Simulation summary

crystal & case & theory & density of states within about 0.2 eV of the Fermi level [states/eV per atom] & spin polarisation near the Fermi level [%] & largest spin moment on one atom [μB] & energy relative to the unstrained cell [meV/atom] & mean in-plane stress, positive in tension [GPa] \\
\hline
stannite copper manganese tin selenide & biaxially strained by +1% in the (001) plane & DFT-PBEsol & 0.216 & 9.69 & 4.025 & 0.897 & 0.633 \\